DFT results

| formula | symmetry | method | mean free path of conduction electrons at 300 K with the r2SCAN meta-GGA [nm] |
|---|---|---|---|
| trigonal Al<sub>2</sub>YGe<sub>2</sub> | P-3m1 | phonons alone in r2SCAN, at 300 K | 9.8 |
| orthorhombic PtNa<sub>2</sub>H<sub>2</sub> | Immm | phonons alone in r2SCAN, at 300 K | 40.7 |
| tetragonal Zn<sub>2</sub>LaSi<sub>2</sub> | I4/mmm | phonons alone in r2SCAN, at 300 K | 7.7 |
| cubic Be<sub>2</sub>PdNi | Fm-3m | phonons alone in r2SCAN, at 300 K | 12.7 |